First-principles data

Crystal & Symmetry & Case & Theory & Remark & Result \\
\hline
O interstitial in amorphous In-Ga-O (In:Ga = 1:2) & - & charge 0, as a peroxide ion, with O bonded to Ga at 1.95 Å, In at 2.31 Å, In at 2.54 Å, and O bonded to In at 2.19 Å, In at 2.22 Å, In at 2.49 Å & r2SCAN & a learned potential made the glass & O–O bond length 1.467 angstrom; harmonic wavenumber of the highest localised defect vibration (host immobilised) 931 cm⁻¹; mean Bader charge on those oxygen atoms -0.72 e \\
clean Si(001)-2×1, strained by +3.0% in its plane, with its top layer of Sb & - & reaction 2 Sb (top layer) → Sb2(g) + a dimer vacancy (desorption of a group V dimer) at the two atoms of one dimer (bare Sb and bare Sb), 2.51 nm² simulation cell & r2SCAN+rVV10 & for the first to leave a perfect terrace & zero-point vibrational contribution to the energy of reaction to the separated products -0.08 eV \\
cubic W & Im$\bar{3}$m & Au at a substitutional site & PBEsol & this method missed its lab check & change in defect formation energy at -1.5% volumetric strain under hydrostatic deformation 40 meV; change in defect formation energy at +1.5% volumetric strain under hydrostatic deformation -42 meV; formation energy relative to the unstrained crystal at -2% biaxial strain in the (110) plane 43 meV; formation energy relative to the unstrained crystal at +2% biaxial strain in the (110) plane -87 meV; change in defect formation energy at -1% strain under uniaxial stress along [100] -1 meV; change in defect formation energy at +1% strain under uniaxial stress along [100] -25 meV \\
Si dangling bond with two Si back bonds and one O back bond near the Si(001)/Al$_{2}$O$_{3}$ interface after F addition & - & 0.6 Å deep in Si, interface 1, top Al$_{2}$O$_{3}$/Si(001) interface & HISS & one site in one model; the site was built around H, so may be tight; a lower structure may be missing; not checked against measurements & defect passivation energy with chemical potentials set by F$_{2}$ molecules (Fermi energy at Si midgap, negative if exothermic) -5.25 eV; passivation reaction energy ΔE$_{r}$ (products minus reactants, HF source, 1/2 H$_{2}$ by-product, E$_{F}$ at mid-gap of Si) -2.21 eV \\
H atom transfer from adsorbed CH$_{3}$NH to the Si-terminated TaSi$_{2}$(10$\bar{1}$2) surface, leaving CH$_{2}$NH* & - & - & harmonic transition-state theory on RPBE//rev-vdW-DF2 & - & log10(k$_{f}$/s⁻¹) at 200 °C -3.8; log10(k$_{f}$/s⁻¹) at 300 °C -0.9; log10(k$_{f}$/s⁻¹) at 400 °C 1.1 \\
alpha-GaN & - & P-for-N substitution, charge 0, C3v symmetry, local vibrational mode: the highest of 2, 2-fold degenerate, in a phonon gap & r2SCAN & its lab check passed, but had no case like this & mode frequency (harmonic) 480 cm⁻¹ \\
gas-phase dissociative ionization e⁻ + Ru(CO)4(CNMe) → Ru(CO)3(CNMe)⁺ + CO + 2 e⁻ & - & CNMe: methyl isocyanide & PBE0-D3(BJ)//ωB97X-D3(BJ) & not checked against measurements & thermochemical reaction threshold ΔE(0 K) 8.11 eV \\
reaction dmap* → CH3N(CH2)CH2CH(CH3)O* + H* on Ni(111) & - & dmap: 1-dimethylamino-2-propoxide & rev-vdW-DF2 & - & r(C···H) of the scissile bond in the transition structure 1.53 angstrom; TS imaginary mode frequency with a frozen slab (absolute value) 1030 cm⁻¹; net Bader charge on the adsorbate in the activated complex -0.61 e; zero-point energy correction to the forward activation energy -0.18 eV \\